Computed values

| compound | case | functional | remark | result |
|---|---|---|---|---|
| amorphous HfO2 with a surface fluorine density of 6.7 nm⁻² | C atom (bonded to 3 H and C; one of 2 alike) of intact adsorbed ZnEt2, at a coverage of 0.84/nm² | HSE06 ΔSCF on r2SCAN+rVV10 geometries | not checked against measurements; one small patch, and a learned potential made the glass; the surface is metastable, as it has a lower form; a bond of the surface opens | core-level C 1s binding-energy shift (relative to C bonded to 3 H and C in gaseous ZnEt2) -0.39 eV |
| silanol-terminated SiO2 (α-cristobalite, (101) face) with 4.9 single ≡Si–OH sites per nm² | C atom (in C8H12HfNO2; bonded to H, 2 C and Hf; one of 5 alike) of the adsorbed product of the step O-Hf(C5H5)(NMe2)2* + HCOOH → O-Hf(C5H5)(NMe2)(O2CH)* + HNMe2 (earlier: HfCp(NMe2)3 binds at O-H and loses NMe2 as HNMe2), at a coverage of 0.61/nm² | HSE06 ΔSCF on r2SCAN+rVV10 geometries | not checked against measurements; the product may have lower forms | core-level C 1s binding-energy shift (relative to C bonded to H, 2 C and Hf in gaseous HfCp(NMe2)3) 0.38 eV |
| clean β-Si3N4(0001) surface | C atom (bonded to 3 H and N; one of 6 alike) of intact adsorbed SiH(NMe2)3, at a coverage of 0.67/nm² | r2SCAN ΔSCF on r2SCAN+rVV10 geometries | not checked against measurements; the surface is metastable, as it has a lower form; at best metastable, as a reacted form is lower | core-level C 1s binding-energy shift (relative to C bonded to 3 H and N in gaseous SiH(NMe2)3) 0.48 eV; initial-state part of the C 1s shift (relative to C bonded to 3 H and N in gaseous SiH(NMe2)3) 1.74 eV; final-state (screening) part of the C 1s shift (relative to C bonded to 3 H and N in gaseous SiH(NMe2)3) -1.26 eV |
| clean m-ZrO2(-111) | C atom (bonded to H and 2 C; one of 5 alike) of intact adsorbed aniline, at a coverage of 0.75/nm² | HSE06 ΔSCF on r2SCAN+rVV10 geometries | not checked against measurements | core-level C 1s binding-energy shift (relative to C bonded to H and 2 C in gaseous aniline, a mean over 5 such atoms) 0.13 eV |
| amorphous Al2O3 bearing 7.2 OH groups per square nanometer | C atom (in a molecule with no bond to the surface; bonded to 3 H and C; one of 2 alike) of intact adsorbed tricarbonyl(2,3-dimethylbutadiene)ruthenium, at a coverage of 0.90/nm² | PBEsol ΔSCF on r2SCAN+rVV10 geometries | not checked against measurements; one small patch, and a learned potential made the glass; the surface is metastable, as it has a lower form | core-level C 1s binding-energy shift (relative to C bonded to 3 H and C in gaseous Ru(dmbd)(CO)3) -0.64 eV |
| SiO2/4H-SiC structure with polar interfaces | C atom (bonded to 2 H at 1.08 to 1.09 Å and 2 Si at 1.95 to 1.98 Å; bonded to the added H; 0.7 Å into the amorphous SiO2 from the interface at the Si face (0001) of 4H-SiC) at interstitial H (charge 0; spin moment 1 μB; 1.2 Å into the amorphous SiO2 from the interface at the Si face (0001) of 4H-SiC) in a stack | HSE06 ΔSCF | atoms' shifts narrowly missed their lab check; one small model of the interface; the mean of any spin-split line | core-level C 1s binding-energy shift (relative to the same atom without the defect) -0.20 eV |